- hexagonal ZnSe, As incorporated on the Se sublattice, +2% biaxial strain in the (0001) plane, 1/18 doping: DFT (LDA) (remark: doubtful) net magnetic moment of the simulation cell (spin only) 0.001 Bohr magnetons, largest on-site spin moment 0.000 Bohr magnetons
- Mg₃Sn, (0001) slab, ca. 10 Å thick, outermost magnesium exchanged for silver: DFT (LDA) vacuum work function 4.70 eV
- Sn₄P₃ [No. 166]: DFT-PBE ΔHf -0.04 eV/atom
- WHfO4 [Pmmm]: DFT-PBEsol volume 11.8 Å³ per atom